- SnSi2Ge3 [I-4m2], Sb substituting for Sn, 1 in 5: DFT (PBE) substitution energy 0.50 eV
- Ga4P3As [R-3m], selenium incorporated on the arsenic sublattice (Se_As), 1 out of 4: r2SCAN meta-GGA (remark: doubtful: it includes the strain energy of another functional's geometry) substitution energy 0.59 eV
- t-hafnia, titanium incorporated on the hafnium sublattice (Ti_Hf), 1 out of 8: PET-OMat-S (machine-learned potential) substitution energy 1.76 eV
- SnGe4STe4 [Cm], Bi substituting for Te (site 4 of 4), 1 in 12: DFT-LDA substitution energy 0.78 eV
- NbSiC2 [P63mc], Sc substituting for Nb, 1 in 8: PET-MAD-S 1.6 (machine-learned potential) substitution energy -0.76 eV
- Zn2Mg5O7 [C2/m], indium incorporated on the zinc sublattice (In_Zn), 1 out of 6: PET-OMat-S+D3(BJ) (machine-learned potential) substitution energy 2.01 eV
- Sn2Si3GeN8 [Pm], hafnium incorporated on the tin sublattice (Hf_Sn) (site 1 of 2), 1 out of 4: PET-OMat-S (machine-learned potential) substitution energy -4.08 eV
- NiCo2Si6 [P-3m1], gallium incorporated on the silicon sublattice (Ga_Si) (next to 4 Co), 1 out of 24: DFT (PBE) (remark: doubtful) substitution energy 0.68 eV
- Sn3Si5Ge8 [Pmm2], Ga substituting for Si (site 3 of 4), 1 in 10: PET-OMat-S (machine-learned potential) substitution energy -0.17 eV
- Ta3HfC4 [Pm-3m], boron incorporated on the carbon sublattice (B_C) (next to 2 Hf and 4 Ta), 1 out of 16: SevenNet-l3i5 (machine-learned potential) substitution energy 0.55 eV
- Ti4N4SO [Cm], C substituting for N (site 1 of 2), 1 in 12: r2SCAN meta-GGA (remark: doubtful: it includes the strain energy of another functional's geometry) substitution energy 3.94 eV
- La2Mg17 [P6_3/mmc], zinc incorporated on the magnesium sublattice (Zn_Mg) (12-fold site), 1 out of 34: PBE+D3(BJ) (remark: doubtful: it includes the strain energy of another functional's geometry) substitution energy -0.05 eV
- ZnZrO3 [R3c], Al substituting for Zn, 1 in 8: DFT-LDA (remark: doubtful: it includes the strain energy of another functional's geometry) substitution energy -1.46 eV
- SnGeSi [P3m1], indium incorporated on the germanium sublattice (In_Ge) (next to 1 Ge and 3 Sn), 1 out of 8: PET-MAD-S 1.6 (machine-learned potential) substitution energy 0.64 eV
- thortveitite-type cadmium pyroarsenate, chlorine incorporated on the oxygen sublattice (Cl_O) (site 2 of 3), 1 out of 21: PW91 substitution energy 1.05 eV
- hexagonal lanthana, arsenic incorporated on the oxygen sublattice (As_O) (6-fold site), 1 out of 18: PBE+D3 (remark: doubtful: it includes the strain energy of another functional's geometry) substitution energy 6.02 eV